Computed values

1. NbMoAl6 in C2/m, no. 12, (010) surface plane, 7.7 Å film: DFT (PBEsol) total magnetic moment per atom 0.0 Bohr magnetons per atom
2. CaSnTeO6 in P312, no. 149, (11-20) surface plane, 5.3 Å film: HISS valence band maximum below the vacuum level 8.8 eV